{"formula": "CdSe (cadmium(II) selenide)", "sg": "F-43m", "case": "in tension along [100], other stresses relaxed", "xc": "DFT-r2SCAN", "remark": "not checked against measurements; approximate; only a few wavevectors were tested", "true stress at the first instability (an elastic one) [GPa]": 11.3, "engineering tensile strain at the first instability [%]": 26.0}
{"formula": "Co", "sg": "P63/mmc", "case": "under a constant hydrostatic pressure of 8 GPa, in tension along [0001], other stresses relaxed, stress and strain counted from the hydrostatic state", "xc": "DFT-PBEsol", "remark": "not checked against measurements; approximate; only a few wavevectors were tested", "true stress at the first instability (by a soft phonon) [GPa]": 35.9, "engineering tensile strain at the first instability [%]": 11.2}
{"formula": "TaAl3 (tantalum trialuminide)", "sg": "I4/mmm", "case": "D022 structure, under a constant hydrostatic pressure of 4 GPa, in tension along [100], other stresses relaxed, stress and strain counted from the hydrostatic state", "xc": "DFT-r2SCAN", "remark": "not checked against measurements; approximate; only a few wavevectors were tested", "true stress at the first instability (by a soft phonon) [GPa]": 24.8, "engineering tensile strain at the first instability [%]": 13.5}